{"formula": "Mg3V2O8 (magnesium orthovanadate)", "sg": "R-3m, rhombohedral", "case": "self-trapped electron polaron", "xc": "r2SCAN", "self-trapping energy EST [eV]": 0.84, "level depth from the CBM (E_CBM − E) [eV]": 1.81, "strain energy of the distorted lattice [eV]": 0.97, "hopping activation energy Ea [eV]": 0.30}
{"formula": "NaPdCl4", "sg": "P21/c, monoclinic", "xc": "r2SCAN+rVV10", "layer height h from lowest to highest nucleus [Å]": 2.75, "centre-to-centre layer separation in the crystal [Å]": 5.50, "minimum interlayer atom–atom distance [Å]": 3.39}
{"formula": "Ruddlesden-Popper SrLa2Al2O7", "sg": "I4/mmm, tetragonal", "case": "Al on the La site", "xc": "r2SCAN with HSE06 band edges", "(1+/0) charge transition level above the VBM [eV]": 0.90, "(1+/0) charge transition level below the CBM [eV]": 3.48}
{"formula": "α-aluminum(III) oxide", "sg": "R-3c, rhombohedral", "case": "defect pair of Si at the Al position and Si at the Al position", "xc": "r2SCAN", "metastable (2+/1+) charge transition level above the VBM [eV]": 5.98, "metastable (1+/0) charge transition level above the VBM [eV]": 5.34, "metastable (0/1-) charge transition level above the VBM [eV]": 5.71, "metastable (1-/2-) charge transition level above the VBM [eV]": 5.63}
{"formula": "Fe3Pt", "sg": "Fm-3m, cubic", "case": "(110) surface plane, Fe3Pt termination above Fe3Pt", "xc": "r2SCAN", "sphere-integrated magnetisation of the outermost platinum atoms [μB]": 0.46}
{"formula": "RbNaO", "sg": "P4/nmm, tetragonal", "case": "(100) surface plane, RbNaO termination above RbNaO, from the bulk band edges", "xc": "HSE06", "ionization potential [eV]": 3.25}
{"formula": "Cd3BeS4", "sg": "I-42m", "case": "Cl on S's site", "xc": "r2SCAN with HSE06 band edges", "(1+/0) charge transition level above the VBM [eV]": 2.67, "(1+/0) charge transition level below the CBM [eV]": 0.04}
{"formula": "ZnO (zinc monoxide)", "case": "defect pair of a missing Zn atom and a missing Zn atom", "xc": "HSE06", "magnetic moment (q = -3) [μB]": 1}